Computed values

r²SCAN+rVV10 with HSE06 band edges predicts that the potassium bromide (110)–copper(001) interface has an electron barrier of 2.05 eV. r²SCAN+rVV10 with HSE06 band edges predicts that the lanthanum aluminate (10−14)–lead(001) interface has an electron barrier of 1.55 eV. r²SCAN+rVV10 with HSE06 band edges predicts that the rutile-type germanium dioxide (110)–silver(001) interface has an electron barrier of 0.45 eV. r²SCAN+rVV10 with HSE06 band edges predicts that C2/m Hf2Te(001) on P63/mmc TlInS2(10-10) (remark: this method failed a lab check: a barrier's change between two metals on one substrate) has an electron barrier of -0.25 eV and a hole barrier of 1.04 eV.